r2SCAN gives a Ge vacancy close to the interface of a Si0.5Ge0.5 epilayer pseudomorphically strained to Si(001) (d_int = 7.8 Å in Si0.5Ge0.5 (interface #1), 1NN shell: 2 Ge, 2 Si) (remark: one site in one model; shallow levels aren't counted; a nearby site is lower; a lower state of another sort isn't counted) an equilibrium charge state with EF = E_VBM of Si0.5Ge0.5 of 0.00 e and a stable charge state at the CBM of Si0.5Ge0.5 of -2 e.
HISS gives H_i near the SiO2/Si0.5Ge0.5(001) interface, Si0.5Ge0.5 strained to Si (z = 5.6 Å into a-SiO2 (z = 0 at interface 1), nearest bonded atoms 1 O at q = +1 and 1 Si at q = -1) (remark: one site in one model; shallow levels aren't counted; its depth differs with its charge) an equilibrium charge state with EF = E_VBM of Si0.5Ge0.5 of 1 e and a stable charge state at the CBM of Si0.5Ge0.5 of -1 e.